With r2SCAN, we obtain for orthorhombic Ba6Zn5Ga (Cmmm, #65) a λ_dip (reflectance) of 700 nm and a reflectance at the dip minimum of 56 %.
Calculations on SrEuCu2Sn4 (Amm2) with r2SCAN yield a volume of 24.9 Å³/atom.
Calculations on Sr2Ag2SeSF2 (P4mm) with r2SCAN yield an E above hull of 1 meV per atom, a cohesive energy of 4.34 eV/atom and a mass density of 5.75 g/cm3.
Calculations on tetragonal Sc4MgCu (P4/mmm, #123) with r2SCAN yield a ⟨V_Bader⟩(Sc) of 18.0 Å^3, a ⟨V_Bader⟩(Mg) of 27.9 Å^3 and a ⟨V_Bader⟩(Cu) of 25.5 Å^3.